{"formula": "Y₂SbTe₄ (101̄4) surface", "sg": "R3̄m", "xc": "r²SCAN+rVV10", "remark": "perhaps lowered by a distortion", "E_surf [J m-2]": 0.14}
{"formula": "Al₂H₃F₃ (121) surface", "sg": "P1", "xc": "r2SCAN", "E_surf [J m-2]": 0.76}
{"formula": "Mn₂HF₃", "sg": "Cmcm", "xc": "r²SCAN+U", "ΔHf [eV/atom]": -2.18}
{"formula": "Cd2SiO4", "sg": "Fd-3m", "xc": "HSE06", "computed E_gap [eV]": 2.88}
{"formula": "Bi₂GeTe₄", "sg": "R3̄m", "xc": "r²SCAN+rVV10", "frequency of the lowest-lying optical mode [cm-1]": 30, "ω_max(Γ) with LO–TO splitting [cm-1]": 155}
{"formula": "Ba₄Cu₂Sc₂O₉", "sg": "Fmmm", "xc": "r²SCAN+U", "remark": "without scattering by spins", "κL along a at 300 K (BTE, r2SCAN+U) [W m⁻¹ K⁻¹]": 3.42, "b-axis κL at 300 K from the phonon BTE with r2SCAN+U [W m⁻¹ K⁻¹]": 3.45, "c-axis lattice thermal conductivity at 300 K from the Boltzmann transport equation with r2SCAN+U [W m⁻¹ K⁻¹]": 2.84, "r2SCAN+U Boltzmann-transport lattice thermal conductivity κl along the highest-κ direction at 300 K [W m⁻¹ K⁻¹]": 3.45, "average lattice thermal conductivity of the isotopically pure crystal at 300 K (BTE, r2SCAN+U) [W m⁻¹ K⁻¹]": 3.24}
{"formula": "ordered PbZr₀.₅Ti₀.₅O₃", "sg": "Amm2", "xc": "HSE06", "computed minimum direct band gap [eV]": 3.91}
{"formula": "CsAg3Hg2SnAs4Se12", "sg": "C2", "xc": "HSE06", "computed minimum direct band gap [eV]": 1.78, "computed energy gap including spin-orbit interaction [eV]": 1.74}
{"formula": "Cs2AgAlSb2", "sg": "Ibam", "xc": "r²SCAN+rVV10", "computed E_gap [eV]": 0.36}
{"formula": "CaZrTa₂O₂N₄", "sg": "P1", "xc": "r2SCAN", "G-modulus [GPa]": 86, "E-modulus [GPa]": 225}
{"formula": "NaCaLaZn₃O₆", "sg": "P2₁2₁2₁", "xc": "r2SCAN", "volume [Å^3/atom]": 12.5}
{"formula": "Cu₅CdSn₂Te₄Se₄", "sg": "P4̄2m", "xc": "anisotropic Eliashberg theory in r²SCAN", "anisotropic Eliashberg Tc (r2SCAN) [K]": 0.0}